Calculated properties

LiBrO4·3H2O (space group P63mc, No. 186), electron transport by HSE06+SOC → Seebeck coefficient S at T = 600 K and doping concentration 1e+18 cm⁻³ -561 μV/K, Seebeck coefficient S at T = 600 K and doping concentration 1e+19 cm⁻³ -364 μV/K, Seebeck coefficient S at T = 600 K and doping concentration 1e+20 cm⁻³ -178 μV/K, Seebeck coefficient S at T = 600 K and doping concentration 1e+21 cm⁻³ -49 μV/K
L21 InPd2Y by r2SCAN → phonon energy at 50% accumulation of the 77 K electrical resistivity 5.9 meV